Calculated properties

1. amorphous MoO3 with 4.1 OH per nm² (a model of molybdenum's native oxide), reaction Ru(chd)(CO)3 → Ru(chd)(CO)2* + CO (Ru(chd)(CO)3 = tricarbonyl(1,3-cyclohexadiene)ruthenium), 1.46 nm² cell, gas at 10 Pa: transition-state theory on r2SCAN+rVV10 (remark: this method missed its lab check on sticking probabilities; an electron probably moves on adsorption; from a constrained structure, not a true saddle; one patch of a glass that a learned potential made; with estimated vibrations) Arrhenius activation energy of the reaction from the adsorbed state (250 °C) 1.03 eV, log10 of the prefactor of the reaction from the adsorbed state in s⁻¹ (250 °C) 12.6, log10 of the rate constant of the reaction from the adsorbed state in s⁻¹ (250 °C) 2.7
2. gas-phase reaction CrCl4 → CrCl3 + Cl: a collision-limit estimate on ωB97M-V//PBE0-D3(BJ) (remark: not checked against measurements) log10 of an upper bound on the high-pressure rate constant in s⁻¹ (200 °C) -7.1, log10 of an upper bound on the high-pressure rate constant in s⁻¹ (300 °C) -2.8, log10 of an upper bound on the high-pressure rate constant in s⁻¹ (400 °C) 0.1
3. amorphous-phase Nb₂O₅, reaction Nb-O + H2O → Nb-OH + H-O of one molecule with one Nb-O bond, at one 1.91 Å bond picked as typical, with the attacked Nb bonded to 5 O, and the leaving O to 2 Nb at an angle of 151° to the bond: rev-vdW-DF2 on r2SCAN+rVV10 geometries (remark: barely checked against measurements; a learned potential made the glass; other bonds change too; probably about 0.2 eV too low, to judge by coupled cluster on molecules; the search is unsure in glasses with a metal; the attacked bond doesn't fully break) transition-state energy (relative to the free gas and the empty glass) 0.50 eV
4. W [No. 229], B atoms randomly occupying interstitial sites, 12.0 per 100 lattice sites: LDA on PBEsol geometries density of states at the Fermi level 0.52 states/(eV atom)
5. isolated Be⁰–Na⁰ atom pair, lowest electronic state found, spin-unrestricted: scalar-relativistic r2SCAN expectation value of S² (2 Å apart) 0.77, expectation value of S² (2.2 Å apart) 0.77, expectation value of S² (2.4 Å apart) 0.78, expectation value of S² (2.6 Å apart) 0.78
6. gaseous NSi2H6, name: disilylaminyl radical: ωB97M-V without VV10//ωB97X-D3(BJ) (remark: not checked against measurements) mean static electronic polarizability 9.55 Å³
7. *CH₂ + *O → *CH + *OH on Pt(111): rev-vdW-DF2 (remark: this method missed its lab check) activation barrier from the separately adsorbed reactants 1.37 eV
8. pristine monoclinic HfO₂(1̄11), one impact of a neutral 50 eV Ar atom, incident along the normal, aimed at a point 0.1 Å from the highest atom, which is O, on a line that passes 0.10 Å from O at the top and 1.82 Å from Hf 0.9 Å below the top, slab at 0 K: r2SCAN+rVV10 on r2SCAN geometries (remark: not checked against measurements; one trajectory, not a mean) lasting energy change (of the relaxed slab and whatever left it, at rest, over the untouched slab and the free projectile) 1.42 eV
9. amorphous SiO₂ with 4.1 OH groups/nm², intact adsorbed InCl3, coverage 0.69 per nm²: r2SCAN on r2SCAN+rVV10 geometries (remark: one small patch, and a learned potential made the glass; the surface is metastable, as it has a lower form) shift of the vacuum level by the adsorbate (relative to the adsorbate-free surface) 0.38 eV
10. Ga-substituted CaTiO₃ perovskite (2 Ga replacing Ti, 1 O vacancy, 8-f.u. cell), lowest arrangement found, stress-free, space group Pm, pseudocubic axes a ≤ b ≤ c: r2SCAN+rVV10 (remark: not checked against measurements; the cell is polar, so this may be a frozen ferroelectric's response; includes local shifts around the defects) ionic polarization from formal charges 3.3 μC/cm²
11. isolated Co⁰–Cs⁰ atom pair, lowest electronic state found: scalar-relativistic r2SCAN highest occupied orbital energy (0.3 Å apart) -2.88 eV, highest occupied orbital energy (0.35 Å apart) -5.15 eV, highest occupied orbital energy (0.4 Å apart) -6.65 eV, highest occupied orbital energy (0.45 Å apart) -2.62 eV, highest occupied orbital energy (0.5 Å apart) -2.68 eV, highest occupied orbital energy (0.6 Å apart) -2.27 eV
12. adlayer of dmbd on Ru(10-15), 1.35 nm² cell, dmbd: 2,3-dimethylbutadiene: rev-vdW-DF2 work function (0.7 per nm²) 4.37 eV, mean Bader charge per adsorbate (0.7 per nm²) -0.37 e, work function (1.5 per nm²) 3.98 eV, mean Bader charge per adsorbate (1.5 per nm²) -0.42 e, work function (2.2 per nm²) 3.68 eV, mean Bader charge per adsorbate (2.2 per nm²) -0.44 e
13. Nb-substituted 2H-MoS₂ (P63/mmc, 2% of Mo replaced, N_Nb = 3.7×10²⁰ cm⁻³), bulk layered crystal, periodic array of neutral dopants, at the undoped r2SCAN+rVV10 lattice, no spin-orbit coupling: LAK on r2SCAN+rVV10 geometries (remark: not checked against measurements) band velocity relative to the undoped band's (corrected for the array's band folding, at the Fermi surface) 0.98, spectral weight kept by the unfolded band (at the Fermi surface) 88 %, share of the band on Nb (at the Fermi surface) 3.3 %, share of the band on the replaced atom before doping (at the Fermi surface) 1.4 %
14. InGaZnO₄ with an amorphous structure, O atom (bonded to 1 In and 3 Zn; 2.63 Å from the defect) at interstitial H (charge -1; as H on metal; nearest metals In at 1.9 Å, Zn at 2.1 Å, Ga at 2.1 Å, Zn at 2.3 Å and In at 3.1 Å): r²SCAN (remark: not checked against measurements; a learned potential made the glass; usually not the lowest form at this charge; without the cell's charged background, about 0.2 eV higher per unit of positive charge; with the core hole its sign may differ) initial-state O 1s binding-energy shift (relative to its element's mean in the defect-free film) 0.10 eV, initial-state O 1s binding-energy shift (relative to the same atom without the defect) -0.23 eV
15. gas-phase dissociative electron attachment e⁻ + HfH(iPr)3 → Hf(iPr)3 + H⁻: PBE0-D3(BJ)//ωB97X-D3(BJ) (remark: not checked against measurements) thermochemical threshold energy at 0 K 2.87 eV
16. SiH₂Cl* → SiH₂* + Cl* on the Si-terminated tetragonal WSi₂(112) surface: r2SCAN+rVV10//rev-vdW-DF2 (remark: the same calculation in rev-vdW-DF2 missed its lab check) activation barrier from the adsorbed reactant 0.58 eV
17. non-crystalline In-Zn oxide of metal composition In:Zn = 1:3, Zn atom (bonded to 4 O; 3.98 Å from the defect) at an O vacancy holding two H (charge +2; as one H on metal and a hydroxyl; the missing O was bonded to 1 In and 3 Zn; nearest metals Zn at 1.9 Å, Zn at 1.9 Å, In at 2.4 Å, Zn at 2.5 Å and Zn at 3.0 Å): r²SCAN (remark: such values missed their lab check; a learned potential made the glass) quadrupole coupling C_Q of ⁶⁷Zn -18.4 MHz, field-gradient asymmetry η 0.69
18. gaseous OMCTS, name: octamethylcyclotetrasiloxane: binary-encounter-Bethe (BEB) theory on Hartree-Fock orbitals with an ωB97M-V threshold peak total electron-impact ionization cross section 38.4 Å²
19. the gas-phase dissociation SiH2(NHMe2) → SiH(NHMe2) + H: B2GP-PLYP-D3(BJ)//ωB97X-D3(BJ) (remark: not checked against measurements) bond dissociation energy at 0 K 3.25 eV
20. Zr [No. 194], silicon diffusion by exchange with a vacancy, on Zr's site, paired with a vacancy of Zr: r²SCAN magnetic moment of Si (at the transition state) 0.0 μB, relaxation volume (at the transition state) -18.2 Å³, shortest Si-Zr distance (at the transition state) 2.75 Å
21. InGaZnO4 (R3m) with Ta on 25% of the Zn sites (3.1×10²¹ cm⁻³), crystal with Ga and Zn in separate layers, periodic array of neutral dopants, at the undoped r2SCAN lattice, site symmetry m, no spin-orbit coupling: TASK on r2SCAN geometries (remark: not checked against measurements; another form is close in energy, and other methods may prefer it; one dopant per cell can't show mixed charge states; dopant states pin the Fermi level, so the carrier count is an estimate) number of free electrons per dopant 1.58
22. scission of surface-bound Al(CH₂CHCH₂)(CH₃) into surface-bound Al(CH₃) and CH₂CHCH₂ on the Al/Ir termination of IrAl(110): rev-vdW-DF2 (remark: this method missed its lab check) activation barrier from the adsorbed reactant 0.23 eV
23. Ti-substituted ZrO₂ with the tetragonal P42/nmc structure and an Ti cation fraction of 9.38%, stress-free, one quasi-random Zr29Ti3O64 cell: LDA (remark: not checked against measurements) shortest edge of the pseudocubic cell 5.009 Å, middle edge of the pseudocubic cell 5.028 Å, longest edge of the pseudocubic cell 5.096 Å
24. reaction Rh(acac)(cod)(g) + 3/4 CH3OH(g) → Rh(s) + CH2CO(g) + 5 C2H4(g) + 7/4 CO(g), acac: acetylacetonate, cod: 1,5-cyclooctadiene: CCSD(T) with measured sublimation enthalpies reaction enthalpy at 298 K 4.58 eV
25. amorphous Si3N4 with 4.3 NH2 and 4.3 NH per nm², reaction N-H* + SiMe3(NMe2) → N-SiMe3* + HNMe2 (first ligand exchange), 1.16 nm² cell: RPBE//r2SCAN+rVV10 (remark: r2SCAN+rVV10 missed its lab check on barriers; its edge-sharing tetrahedra may be unusually reactive; one patch of a glass that a learned potential made) activation barrier (from the adsorbed state) 1.57 eV, transition-state energy (relative to the separated reactants) 1.90 eV, reverse barrier (from the adsorbed products) 1.53 eV, overall barrier (largest rise from any state to a later one, desorption included) 1.90 eV
26. pristine surface of amorphous Al₂O₃, surface O atom (bonded to 2 Al, and to Al of the adsorbate; level with the adsorbate-free surface's top heavy atom) beside intact adsorbed AlMe2Cl, coverage 0.90 per nm²: r2SCAN+rVV10 (remark: one small patch, and a learned potential made the glass; at best metastable, as a reacted form is lower) shortest bond length O-Al 1.76 Å, longest bond length O-Al 1.85 Å, bond length O-Al (to the adsorbate) 1.81 Å
27. ZrHfO₄ [No. 7], Vac_{O}, on the O site with 2 Hf + 1 Zr neighbours at a mean 2.11 Å, net spin 0 μB at charge +2 and 1 μB at charge +1: DD-r2SCAN (remark: the host also self-traps holes; such barriers missed their lab check, and real ones can be far lower) classical capture barrier from the configuration-coordinate curves (hole capture at charge +1) 2.15 eV, Marcus capture barrier (hole capture at charge +1) 1.73 eV
28. a single Cu adatom on Au(111) under 3% of biaxial compression: GGA-PBEsol (remark: not checked against measurements) hopping diffusion barrier in the easiest direction 0.093 eV
29. bare ruthenium (0001) substrate compared with AlN(0001) whose uppermost Al sites are 75% NH₂-capped and 25% NH₃-capped, initial uptake of tricarbonyl(trimethylenemethane)ruthenium after the inhibitor (dimethylamino)trimethylsilane (100 Pa; a layer with a one-molecule gap in each cell wherever it stays), precursor at 10 Pa: transition-state theory on optB88-vdW//r2SCAN+rVV10 (no better than guessing on published processes) (remark: r2SCAN+rVV10 missed its lab check on sticking probabilities; first steps on ideal surfaces, not a film's selectivity; this approach missed its lab check on selectivity; uptake on AlN may be too low; uptake on Ru(0001) may be too high) log10 of the uptake rate on Ru(0001) over that on AlN (150 °C) 16.9, log10 of the uptake rate on Ru(0001) over that on AlN (250 °C) 14.4, log10 of the uptake rate on Ru(0001) over that on AlN (350 °C) 12.6
30. the reaction CH2CHCHC* → CHCHCHC* + H* on Al-terminated RuAl(100): optB88-vdW//rev-vdW-DF2 (remark: the same calculation in rev-vdW-DF2 missed its lab check) activation barrier from the adsorbed reactant 1.30 eV
31. Pb-substituted m-phase Hf₀.₅Zr₀.₅O₂ (P21/c) with a Pb cation fraction of 3.12% and a compensating O-vacancy fraction of 1.56%, stress-free, one quasi-random Zr16Hf15PbO63 cell: r2SCAN+rVV10 (remark: not checked against measurements) shortest edge of the pseudocubic cell 5.099 Å, middle edge of the pseudocubic cell 5.230 Å, longest edge of the pseudocubic cell 5.269 Å
32. oxygen vacancy (V_O) close to the interface between amorphous Al₂O₃ and amorphous InGaZnO₄, 0.2 Å into the amorphous InGaZnO4 from interface 1: r²SCAN (remark: one site in one model; one charge is only metastable; the glass itself may hold the carrier; a lower structure may be missing; the same calculation in HSE06 missed its lab check) transition level above valence band of amorphous InGaZnO4 (+2/+1) 2.27 eV, transition level above valence band of amorphous InGaZnO4 (+2/0) 1.75 eV